{"compound": "cubic CoSi₂ (cobalt disilicide)", "space_group": "No. 225", "system": "free-standing 0.71 nm thick (100) film, 5-atomic-layer slab, Si termination on both surfaces, ordered O overlayer adsorbed on the upper one at a coverage of 7.1 atoms/nm²", "method": "r²SCAN", "remark": "not checked against measurements", "adsorption energy per O atom relative to ½ O₂ (negative = bound, no ZPE) [eV]": -3.29}
{"compound": "RuAl", "space_group": "Pm-3m", "system": "free-standing 0.75 nm thick (100) film, 5 atomic layers, both faces Al-terminated, with 5.6 O atoms/nm² adsorbed in an ordered layer on the top face", "method": "PBEsol on rescaled r2SCAN geometries", "remark": "not checked against measurements", "adsorption energy per O atom relative to ½ O₂ (negative = bound, no ZPE) [eV]": -3.12}
{"compound": "cubic Rh (elemental rhodium)", "space_group": "No. 225", "system": "free-standing 0.67 nm thick (110) film, 5 atomic layers thick, top surface covered by an ordered oxygen overlayer at 9.8 atoms nm⁻²", "method": "PBEsol on rescaled r2SCAN geometries", "remark": "not checked against measurements", "adsorption energy per O atom relative to ½ O₂ (negative = bound, no ZPE) [eV]": -1.73}
{"compound": "cubic Ir (iridium)", "space_group": "No. 225", "system": "free-standing 1.16 nm thick (100) film, 6 atomic layers thick, top surface covered by an ordered oxygen overlayer at 6.7 atoms nm⁻²", "method": "PBEsol on rescaled r2SCAN geometries", "remark": "not checked against measurements", "adsorption energy per O atom relative to ½ O₂ (negative = bound, no ZPE) [eV]": -2.04}